First-principles data

Compound  Case  Functional  Result
second intermediate in the aqueous cleavage of the B-O bond of B(OH)2-OSi(OH)3 (a cluster model of borosilicate glass) by H3PO4  4 further explicit waters, etchant at 1 mol/L, associative path; at this point: adduct  B3LYP-D4/C-PCM  B–O distance to the leaving group 1.606 Å
intermediate in the aqueous cleavage of the B-O bond of B(OH)2-OSi(OH)3 (a cluster model of borosilicate glass) by HF2⁻  4 further explicit waters, etchant at 1 mol/L, associative path; at this point: adduct  B3LYP-D4/C-PCM  B–O distance to the leaving group 1.460 Å; new B–F bond length 1.452 Å; angle of the new bond relative to the bond to the leaving group 109 deg
an intermediate of the gas-phase ligand exchange Ru(acac)3 + BH3 → RuH(acac)2 + BH2OC(CH3)(CHC(CH3)(O))  doublet, with both the old and the new bonds; acac: acetylacetonate  ωB97X-D3(BJ)  B–O distance (bond formed in the reaction) 1.50 Å; B-O MBO (bond formed on reaction) 0.83